DFT results

compound & symmetry & case & functional & remark & ionization potential (IP) [eV] \\
\hline
Pd2La2O5 (101) & P4_2/m, #84 & 8.5 Å film & TASK & - & 4.17 \\
SiBiTe3 & P-31m, #162 & 2D form, 1 layer & TASK & - & 5.46 \\
silver aluminum telluride & - & (010)-cut slab, about 9 Å thick ({110} on the underlying cubic axes), with Se for the outermost Te & r2SCAN & - & 5.59 \\
CdAg2SiS4 (100) & I-42m, #121 & 8.3 Å film & LDA & - & 5.87 \\
TiIn2F6 (010) & C2/m, #12 & 15.0 Å film & r2SCAN & - & 6.39 \\
Hg3STe2 (010) & Imm2, #44 & 6.7 Å film & HSEsol & - & 5.55 \\
ZnKSb (11-20) & P-6m2, #187 & 11.2 Å film & r2SCAN & - & 3.77 \\
β-CrRbCl3 (100) & - & 6.0 Å film & PBEsol & not the ground state & 3.21 \\
m-zirconia (110) & - & 3.6 Å film & PBEsol & - & 6.49 \\
ZrSnSe4 & P2/c & sheet, 1 layer & HSE06+D3 & - & 6.58 \\
Ga2AsSb (010) & Pmn2_1, #31 & 16.7 Å film & HISS & - & 5.26 \\
silicon monosulfide & Cmc2_1, #36 & 2D form, 2 layers & r2SCAN & - & 5.06 \\
TaMg2N3 (110) & C2/c, #15 & 9.9 Å film & r2SCAN+SOC & - & 4.50 \\
SrMg2As2 & P-3m1 & (11-20) surface, 13.2 Å film & PBEsol & - & 4.27 \\
Cd5ZnSe6 & P31m & (10-10) surface, 19.1 Å film & LDA & - & 5.86 \\
AgPS & Pnma & (100) surface, 11.8 Å film & HSE06 & - & 4.98 \\
calcium tungstate (010) & P2/c, #13 & 17.3 Å film & HSE12+SOC & - & 8.39 \\
Pb2SeTe (010) & C2/m, #12 & 17.8 Å film & r2SCAN & - & 4.89 \\
Ga5As2Sb3 (100) & I-4m2, #119 & 6.3 Å film & GAM & - & 4.52 \\
CrTe2I & C2/m, #12 & 2D form, 1 layer & HISS & - & 5.95 \\
chalcopyrite GaAlAs2 & I-42d & (110) surface, 10.0 Å film & r2SCAN & - & 5.40 \\
Pb2Cs2STe2 (010) & C2/m, #12 & 13.1 Å film & PBEsol & - & 3.28 \\
BaScAuS3 & Cmcm & (110) surface, 7.6 Å film & r2SCAN & - & 5.21 \\
Hg3Zn2Te5 & R3m & (11-20) surface, 6.7 Å film & PBEsol & - & 5.04 \\
Ga4P3Sb (010) & Cm, #8 & 5.9 Å film & HISS+SOC & - & 5.80 \\
AlGa2BAs4 (11-20) & R3m, #160 & 3.9 Å film & r2SCAN+D4 & - & 5.67 \\
PbBrI & Pnma & (110) surface, 10.0 Å film & PBEsol & - & 5.95 \\
AlCdAsSe (11-20) & R3m, #160 & 4.1 Å film & PBEsol+D3(BJ) & - & 5.78 \\
LaOH (11-20) & R-3m, #166 & 8.0 Å film & HISS & - & 5.09 \\
antifluorite lithium sulfide (110) & Fm-3m, #225 & 8.0 Å film & WC & - & 5.33 \\
PtHfS3Se & - & 2D form & LDA & doubtful & 6.30 \\
WYN3 (010) & Pmc2_1, #26 & 17.7 Å film & HSE06 & - & 5.47 \\